Simulation summary

Sc(Al) in YAG garnet (on the 16a site with 6 O neighbours at a mean 1.92 Å) was studied in r²SCAN (remark: this charge state isn't settled), where its distance from the Sc atom to its nearest neighbour, O (charge +1) equals 2.05 Å and its displacement of the Sc atom from the lattice site (charge +1) equals 0.04 Å.